Calculated properties

1. tetragonal Ti<sub>2</sub>MoAu (space group P4/mmm), (110) slab, 4.5 Å film: PBEsol surface energy 2.04 J/m2
2. B19 VPt: TM (remark: doubtful: it includes the strain energy of another functional's geometry) formation energy -0.55 eV/atom
3. monoclinic Hf<sub>4</sub>NbC<sub>2</sub>N<sub>3</sub> (space group Cm), (010) slab, 9.0 Å film: HSE06 (remark: doubtful: it includes the strain energy of another functional's geometry) surface energy 1.66 J/m2
4. V<sub>2</sub>AlC, (11-20)-oriented film, about 7 Å thick (on the ordered crystal's own axes), with Sn for the outermost Al: r2SCAN density of states within about 0.2 eV of the Fermi level 0.661 states/eV per atom
5. hexagonal Sc<sub>3</sub>CoIn (space group P6<sub>3</sub>/mmc), Rh incorporated on the Co sublattice, 1 in 6: r2SCAN substitution energy -1.16 eV
6. orthorhombic Ba<sub>2</sub>CuO<sub>3</sub> (space group Immm), Al incorporated on the Cu sublattice, 1 in 5: BEEF-vdW (remark: doubtful: the average over energy may be far from the value at the Fermi level itself, and can even change the other way) density of states within about 0.4 eV of the Fermi level 0.116 states/eV per atom
7. tetragonal Au<sub>5</sub>Zn<sub>4</sub>Al (space group P4/mmm), (110) slab, 4.5 Å film: WC density of states within about 0.2 eV of the Fermi level 0.311 states/eV per atom
8. α-SnO, Lu incorporated on the Sn sublattice, 1 in 16: r2SCAN+D3(BJ) substitution energy -3.26 eV
9. trigonal CrI<sub>3</sub> (space group P-31m), neutral interstitial H, 24-atom cell: optB88-vdW net spin moment of the cell 19 μB, largest spin moment on one atom 3.201 μB
10. rhombohedral Y<sub>2</sub>SiSe (space group R-3m), (11-20) slab, 8.1 Å film: r2SCAN surface energy 1.30 J/m2
11. trigonal PdNiAuIn<sub>2</sub> (space group P3m1): PBEsol bulk modulus 123 GPa
12. BrCa2ClFH (space group I2_12_12_1): r2SCAN+D3(BJ) calculated band gap 4.86 eV
13. rhombohedral Hf<sub>3</sub>TiNbN<sub>5</sub> (space group R3m), neutral Hf monovacancy (site 1 of 3), 40-atom cell: r2SCAN+D3(BJ) density of states within about 0.4 eV of the Fermi level 0.307 states/eV per atom
14. orthorhombic CsAu<sub>2</sub>P (space group Cmcm), (010) slab, 14.4 Å film: GAM (remark: doubtful: it includes the strain energy of another functional's geometry) surface energy 0.18 J/m2
15. cubic Ra<sub>2</sub>CaSeO<sub>6</sub> (space group Fm-3m): r2SCAN lattice constant a 8.339 Å
16. Mg6ZnIn2 (space group P-62m), Al substituting for Mg (12-fold site), 1 in 18: SevenNet-0 (machine-learned potential) substitution energy 0.19 eV
17. monoclinic TlNi<sub>3</sub>O<sub>6</sub> (space group C2/m), (100) slab, 9.4 Å film: PBEsol net magnetic moment 0.20 μB/atom
18. Y2IrPdC (space group P4/mmm): r2SCAN density of states within about 0.4 eV of the Fermi level 0.385 states/eV per atom
19. tetragonal Mg<sub>2</sub>Pt<sub>4</sub>Pd<sub>2</sub>B (space group I4/mmm), (101) slab, 13.9 Å film: HSE06 calculated band gap 0.00 eV
20. tetragonal Nb<sub>5</sub>Se<sub>4</sub> (space group I4/m), Pt incorporated on the Nb sublattice (12-fold site), 20% Pt: r2SCAN lattice constant a 10.11 Å, lattice constant c 3.278 Å, mean distance from the doped site to its 12 nearest neighbours 2.900 Å, change in volume per atom -1.866 %
21. Ca2AgCu2 (space group C2/c): HSE06 calculated band gap 0.00 eV
22. tetragonal Co<sub>3</sub>Si (space group I4/mcm): PBEsol lattice constant a 4.765 Å, lattice constant c 7.243 Å
23. tetragonal ZnGa<sub>2</sub>Se<sub>4</sub> (space group P-42m), Cd incorporated on the Zn sublattice, 25% Cd: PBEsol calculated widest gap near the Fermi level 1.140 eV, calculated gap between filled and empty levels 1.140 eV; vs experimental value: undoped ZnGa2Se4 (phase not stated): band gap = 2.2 eV (298 K, approximate; structure uncertain)
24. orthorhombic Sr<sub>2</sub>Ir<sub>2</sub>Si<sub>5</sub>Ge (space group Amm2): PET-MAD-S 1.6 (machine-learned potential) transverse speed of sound in a polycrystal 2.668 km/s, elastic Debye temperature 334.2 K
25. monoclinic CdHgZnSe<sub>3</sub> (space group Cm), (010) slab, 4.2 Å film: HISS electron affinity 3.54 eV
26. monoclinic LaScNiS<sub>3</sub> (space group P2<sub>1</sub>/m), (010) slab, 9.3 Å film: r2SCAN mean distance to the nearest neighbour 2.406 Å, distance between the film's outermost nuclei 9.371 Å, shortest distance between two atoms 2.180 Å
27. CoCuAl (space group P21/m), neutral Cu-on-Co antisite, 24-atom cell: HSE06 density of states within about 0.4 eV of the Fermi level 0.241 states/eV per atom, spin polarisation near the Fermi level -16.46 %, net spin moment of the cell 12.32 μB, largest spin moment on one atom 1.912 μB
28. monoclinic TaPt<sub>2</sub>S<sub>5</sub>Te (space group Cm): LDA density of states within about 0.4 eV of the Fermi level 0.291 states/eV per atom
29. orthorhombic NbMoS<sub>4</sub> (space group Pmmn), 2D form, 2 layers: HSE06+D3(BJ) calculated band gap 0.00 eV
30. tetragonal Zr<sub>4</sub>TiMn<sub>7</sub>V<sub>4</sub> (space group I4mm): PBEsol volume 13.8 Å³/atom
31. hexagonal CdYCu (space group P-62m): r2SCAN density of states within about 0.4 eV of the Fermi level 0.671 states/eV per atom
32. Cs2OsCl5Br (space group I4mm), I substituting for Br, 1 in 4: PBEsol density of states within about 0.4 eV of the Fermi level 0.460 states/eV per atom, spin polarisation near the Fermi level -85.95 %, net spin moment of the cell 8 μB, largest spin moment on one atom 1.224 μB